r2SCAN+rVV10 run on clean Si(001)-2×1, band of the rock of GeH2 bonded to Ge (mixed with the rock of GeH2 bonded to two Ge; one mode per cell) at the reacting site after the step Ge2H6(g) → Ge2H5* + H* (at neighbouring atoms of two dimers in one row (bare Si and bare Ge)), 2.4 nm² cell (remark: not checked against measurements; the product may have lower forms) finished: infrared intensity per cell for polarization perpendicular to the surface = 0.0 km/mol
rev-vdW-DF2 run on Q³ α-cristobalite SiO2(101) surface (4.9 SiOH nm⁻²), band of the O-H stretch of hydrogen-bonded OH bonded to Si (the higher in wavenumber of 2 such; one mode per cell) at the reacting site after the step O-HfCl3* + HCOOH → O-HfCl2(O2CH)* + HCl (earlier: HfCl4 binds at O-H and loses Cl as HCl), 1.6 nm² cell (remark: not checked against measurements; the product may have lower forms) finished: infrared intensity per cell for polarization perpendicular to the surface = 160 km/mol
PBEsol run on β-Si3N4(0001) (NH2: 6.0 nm⁻², NH: 6.0 nm⁻²), band of the symmetric N-H stretch of weakly hydrogen-bonded NH2 bonded to Si (one mode per cell) at the reacting site after the step N-H* + RuCp2 → N-Ru(C5H5)* + CpH, 1.5 nm² cell (remark: not checked against measurements; the product may have lower forms) finished: infrared intensity per cell for polarization perpendicular to the surface = 33 km/mol
r2SCAN+rVV10 run on clean Ir(111) surface, band of the antisymmetric C-H stretch of CH3 bonded to N (2 modes per cell) at the reacting site after the step SiMe3* → SiMe2* + Me* (earlier: SiMe3(NMe2) dissociates at its bond to NMe2), 1.0 nm² cell (remark: not checked against measurements; the product may have lower forms) finished: infrared intensity per cell for polarization perpendicular to the surface = 0.7 km/mol
r2SCAN+rVV10 run on clean Mo(110) surface, band of the antisymmetric deformation of CH3 bonded to N (the higher in wavenumber of 2 such; 2 modes per cell) at the reacting site before the step NMe2* + H* → HNMe2 (earlier: HNMe2 dissociates at a bond to H), 1.1 nm² cell (remark: not checked against measurements) finished: infrared intensity per cell for polarization perpendicular to the surface = 8.1 km/mol
PBEsol run on α-Al2O3(0001) (hydroxylated, bridging OH: 15.3 nm⁻²), band of the symmetric C-H stretch of CH3 bonded to Si (2 modes per cell) at the reacting site before the step O-H* + O-SiMe2(NMe2)* → (O)2SiMe2* + HNMe2 (earlier: SiMe2(NMe2)2 binds at O-H and loses NMe2 as HNMe2), 1.4 nm² cell (remark: not checked against measurements; rough, from few k-points) finished: sum of the two in-plane components of the infrared intensity per cell = 11 km/mol
PBEsol run on amorphous InGaZnO4 surface with 6.9 OH groups per nm², band of the O-H stretch of OH bonded to Ga and In (one mode per cell) at the reacting site before the step O-H* + TiCl4 → O-TiCl3* + HCl, 1.2 nm² cell (remark: not checked against measurements; one small patch, and a learned potential made the glass) finished: infrared intensity per cell for polarization perpendicular to the surface = 12 km/mol
PBEsol run on clean Ru(0001) surface, band of the symmetric W-F stretch of F bonded to Ru and W (one mode per cell) at the reacting site before the step WF4* → WF3* + F* (earlier: WF6 dissociates at its bond to F, then the fragment gives F to the face), 1.0 nm² cell (remark: not checked against measurements) finished: infrared intensity per cell for polarization perpendicular to the surface = 2.5 km/mol
rev-vdW-DF2 run on clean Cu(110) surface, band of the symmetric Cu-Cl stretch of Cl bonded to two Cu (one mode per cell) at the reacting site after the step MoO2Cl2 → MoO2Cl* + Cl*, 1.1 nm² cell (remark: not checked against measurements; the product may have lower forms) finished: infrared intensity per cell for polarization perpendicular to the surface = 3.6 km/mol
r2SCAN+rVV10 run on clean W(110) surface, band of the bend of CH bonded to two C and W (the lower in wavenumber of 2 such; 2 modes per cell) at the reacting site after the step RuCp2 → Ru(C5H5)* + C5H5*, 1.1 nm² cell (remark: not checked against measurements; the product may have lower forms) finished: infrared intensity per cell for polarization perpendicular to the surface = 0.1 km/mol
PBEsol run on AlN(10-10) surface with each top-layer Al capped by one OH and each top-layer N by one H, band of the antisymmetric deformation of CH3 bonded to Si (6 modes per cell) at the reacting site after the step O-H* + SiMe3(NMe2) → O-SiMe3* + HNMe2, 0.9 nm² cell (remark: not checked against measurements; the product may have lower forms; rough, from few k-points) finished: sum of the two in-plane components of the infrared intensity per cell = 9.0 km/mol
PBEsol run on hydroxylated monoclinic HfO2(-111), with 2.3 terminal OH and 2.3 bridging OH per nm², band of the bend of OH bonded to two Hf (the higher in wavenumber of 2 such; one mode per cell) at the reacting site before the step OH* + MeSO3H → O3SMe* + H2O, 1.3 nm² cell (remark: not checked against measurements) finished: infrared intensity per cell for polarization perpendicular to the surface = 0.0 km/mol